[HSE06@PBE] matlockite PbFCl(100) surface, t_film = 4.0 Å: electron affinity (EA) = 2.79 eV
[PBEsol] InGa₅Se₄S₂, 2D sheet (remark: doubtful): electron affinity (EA) = 3.99 eV
[PBE] SnGeSTe (Cm), (010) surface, 6.3 Å film: electron affinity (EA) = 4.13 eV
[LDA] Mo2SSe3 (C2/m), sheet, 1 layer (remark: doubtful): electron affinity (EA) = 4.25 eV
[MS2] CdZnTe2 (I-42d), (110) surface, 11.1 Å film: electron affinity (EA) = 3.58 eV
[PBE] HgTe, thin (110)-oriented layer, about 7 Å thick, with sulfur in place of the outermost tellurium: electron affinity (EA) = 5.21 eV
[PBE] HgGeSe₂(100) surface (Pmn2₁), t_film = 5.9 Å: electron affinity (EA) = 4.78 eV
[PBE+D3(BJ)] GeCr₂SiTe₆ (R3), 2D sheet, layer number N = 1: electron affinity (EA) = 4.54 eV
[PBE] W12PS11Se12, sheet (remark: doubtful): electron affinity (EA) = 4.89 eV
[PBEsol] zinc-blende MgO(110) surface, t_film = 9.8 Å: electron affinity (EA) = 2.75 eV [measured: MgO (Fm-3m): electron affinity 1 eV]
[PBEsol+D3] In2Te5 (Cmc21), sheet, 2 layers: electron affinity (EA) = 4.07 eV
[LDA] 6H-ZnS(101̄0) surface (P6₃mc), t_film = 10.9 Å: electron affinity (EA) = 4.15 eV [measured: ZnS (phase not stated): electron affinity 3.9 eV (300 K)]